First-principles data

When the Mo (bcc) grain boundary (Σ3, twist, (110) plane) with Mn solute (solute coverage of one atom per 0.84 nm²) is calculated with r2SCAN (remark: not checked against measurements), the free-surface segregation energy, ΔE_seg^FS, relative to substitutional solute in bulk Mo, for the lowest-energy site on either fracture surface (negative = segregation favored) is -0.61 eV.
When the reaction H2* + F* → HF* + H* on Mo/N-terminated β-Mo2N(001) is calculated with harmonic transition-state theory on r2SCAN+rVV10//rev-vdW-DF2 (remark: the same calculation in rev-vdW-DF2 missed its lab check on barriers), the log10 of the forward rate constant in s⁻¹ at 200 °C, per site at unit coverages is -0.2, the log10 of the forward rate constant in s⁻¹ at 300 °C, per site at unit coverages is 2.3, the log10 of the forward rate constant in s⁻¹ at 400 °C, per site at unit coverages is 4.1 and the log₁₀(k_−1/s⁻¹), reverse step, per site with θ = 1 for each reacting adsorbate, T = 300 °C is 11.9.
We ran transition-state theory with Eckart tunneling on PBE0-D3(BJ)//ωB97X-D3(BJ) on the abstraction NiCl2(g) + H(g) → NiCl(g) + HCl(g) (remark: not checked against measurements; in ωB97M-V at 300 °C it's limited by collisions, so only an upper bound; overstated, as the saddle lies below the reactants) and found that its decadic logarithm of the reaction rate constant in cm³ per molecule per second at 100 °C in the high-pressure limit is -8.7, its decadic logarithm of the reaction rate constant in cm³ per molecule per second at 200 °C in the high-pressure limit is -8.6, its decadic logarithm of the reaction rate constant in cm³ per molecule per second at 300 °C in the high-pressure limit is -8.6 and its decadic logarithm of the reaction rate constant in cm³ per molecule per second at 400 °C in the high-pressure limit is -8.5.
We ran RPBE on r2SCAN+rVV10 geometries on a single Ag atom on a free-standing 1H-MoS2 sheet one layer thick, with one S vacancy on its upper face, stretched 2% biaxially (remark: the same calculation in r2SCAN+rVV10 missed its lab check) and found that its binding strength at the deepest site, measured from the isolated atom (positive if bound) is 1.67 eV, its energy at the penetration transition state, referenced to the free atom is 3.45 eV, its ΔE_min (ref. adatom on pristine sheet) is -1.74 eV and its saddle-point energy for permeation through the sheet, relative to an adatom on the pristine sheet is 3.38 eV.
When the gas-phase reaction TiF4(PH3) → TiF4 + PH3 is calculated with ωB97M(2)//PBE0-D3(BJ) (remark: not checked against measurements), the DH_298 (bond dissociation enthalpy) is 19.8 kJ mol⁻¹.
We ran r2SCAN+rVV10 on the reaction SiHCl3(g) + H* → SiHCl2* + HCl(g) (exchange with a surface group; the two bonds swap partners) at a surface Si atom on hydrogen-passivated silicon (110) surface (1.25 nm² surface cell) and found that its ZPE contribution to the surface reaction barrier E_a, referenced to the adsorbed reactant is -0.08 eV, its zero-point energy correction to the transition-state energy relative to the separated reactants is -0.07 eV, its ZPE correction to the adsorption energy of the unreacted adsorbed state is 0.01 eV and its zero-point vibrational contribution to the energy of reaction, from isolated reactants to isolated products is -0.05 eV.
We ran HSE06 on the complex formed by boron substituting for gallium and hydrogen at an interstitial site in zincblende gallium monoarsenide (ground-state structure at each charge state q) and found that its minimum principal component of the elastic dipole tensor for q = 0 (positive = expansive) is -7.1 eV, its middle principal value of the elastic dipole tensor P_ij at q = 0 (positive = expands the crystal) is -7.1 eV and its highest principal component of the elastic dipole tensor, P_max (charge state 0, positive for expansion of the host) is 4.9 eV.
When the reaction Al(CH3)2F* → Al(CH3)F* + CH3* on Ru(0001) is calculated with harmonic transition-state theory on rev-vdW-DF2 (remark: this method missed its lab check on barriers; no saddle, as the path falls straight to the products; a reactant or product has no intact minimum), the log₁₀(k_−1/s⁻¹), reverse step, per site with θ = 1 for each reacting adsorbate, T = 300 °C is 10.3.
When an extra Mg atom in ordinary-density amorphous SiO2 built by bond switching (q = 0, average of the lowest-energy sites of the cells) is calculated with r2SCAN+rVV10 on r2SCAN geometries (remark: not checked against measurements; the glass is a bond-switching model), the heat of solution relative to bulk Mg is 0.45 eV and the formation energy with μ_Mg set to the energy of an isolated Mg atom is -1.36 eV.
When the step running along the [001] direction on the (110) facet of RuAl (ruthenium monoaluminide) in Pm-3m, No. 221 (stepped (430) surface, 14.7 Å terraces separated by unreconstructed monolayer-high steps, edge termination favored by PBEsol at the middle of the chemical potential range, least coordinated site Al with 8 neighbors, 0.5 Al atoms per period above the bulk-plus-terrace count) is calculated with RPBE on rescaled PBEsol geometries (remark: the same calculation in r2SCAN+rVV10 missed its lab check; the unreconstructed terrace may be unstable against steps), the step formation energy per period at chemical potentials midway between the elemental limits is -261 meV, the E_step per unit length (μ midway between the pure-element limits) is -86.3 meV/Å, the ruthenium-rich step-edge formation energy per repeat (μ_Ru at its pure-element value) is 54 meV and the aluminum-rich step-edge formation energy per repeat (μ_Al at its pure-element value) is -575 meV.
We ran DD-PBE0 on HSE06 geometries on the complex formed by nitrogen substituting for oxygen and an oxygen vacancy in o-hafnium(IV) oxide in Pca2_1, No. 29 (charge 0, spin 1/2, on the O site with 3 Hf at a mean 2.10 Å and the O site with 4 Hf at a mean 2.18 Å, about C1 symmetry, nucleus: N with 4 Hf at 2.07 to 2.21 Å, part of the defect, 4.47 Å from the atom with the most spin) (remark: the electron may be partly the host's own) and found that its ¹⁴N isotropic hyperfine coupling constant is 4.48 MHz, its axial part b of the ¹⁴N hyperfine interaction (A∥ = a_iso + 2b) is 1.93 MHz and its net unpaired spin inside the atomic Voronoi polyhedron is 0.063 electrons.
When the aqueous cleavage of the Ti-N bond of Ti(OOH)(OH)2-NHTi(OH)3 (a cluster model of titanium nitride in peroxide) by HF (with 3 extra explicit water molecules and 1 M etchant, route where the new group first attaches to the metal) is calculated with ωB97M-V/SMD//B3LYP-D4 (remark: this method missed its lab check; includes the metal's uptake of water; the metal may hold too few waters; forms with a further bridge, which can be much lower, were left out), the reactant complex (RC) electronic energy relative to infinitely separated reactants is -63.3 kJ mol⁻¹, the electronic energy of the first transition structure (Ti–F formation accompanied by H transfer) measured from the reactants at infinite separation is -48.1 kJ mol⁻¹, the relative electronic energy of the intermediate with the bond uncleaved and a new ligand other than water at the metal center (separated reactants = 0) is -111.7 kJ mol⁻¹, the TS2 electronic energy (Ti-N bond breaks, vs. free reactants) is -72.4 kJ mol⁻¹ and the ΔE_elec of the product complex vs. separated reactants is -136.8 kJ mol⁻¹.
We ran optB88-vdW//rev-vdW-DF2 on Cu9Al4 in P-43m (remark: not checked against measurements) and found that its Δ_fG at T = 200 °C within the harmonic approximation is -0.207 eV/atom, its Δ_fG at T = 300 °C within the harmonic approximation is -0.208 eV/atom and its Δ_fG at T = 400 °C within the harmonic approximation is -0.208 eV/atom.
We ran HSE06 on S on O's site in InGaZnO4 in P2/m (Ga and Zn ordered in rows, charge +1, spin 1/2, on the O site with 2 Ga and 2 Zn at a mean 2.03 Å, about Cs symmetry, nucleus: In with 6 O at 2.14 to 2.24 Å, 4.64 Å from the atom with the most spin, mean of 2 alike) (remark: this charge is never the stable one; the isotropic part lacks core polarization) and found that its A(¹¹⁵In) principal value (smallest in magnitude) is -22.6 MHz, its ¹¹⁵In A-tensor principal component (middle in magnitude) is -24.5 MHz and its principal ¹¹⁵In hyperfine coupling constant of largest magnitude is -24.7 MHz.
When single Cs atom on freestanding 1H-MoS2 monolayer with two adjacent S vacancies in the top S layer is calculated with rev-vdW-DF2 on r2SCAN+rVV10 geometries (remark: not checked against measurements), the energy barrier for penetration through the sheet from above, measured from the landing site is 11.63 eV and the through-sheet diffusion barrier from below, starting at the landing site is 11.38 eV.
When the reaction [C4H9S]* + Hf(NMe2)4 → NMe2* + [C4H9S]Hf(NMe2)3 (Hf(NMe2)4 = tetrakis(dimethylamido)hafnium) at a full inhibitor layer of butanethiol (bound by BuSH → C4H9S* + H*; 0.7 per nm²) on dried a-SiO2 with strained, exposed Si sites and 1.4 free OH/nm² (1.45 nm² supercell) is calculated with ωB97M-V//r2SCAN+rVV10 (remark: not checked against measurements; one patch of a glass that a learned potential made; the separated products may be too high; the slab has a lower form), the ΔE_r for non-interacting reactants going to non-interacting products is -0.26 eV.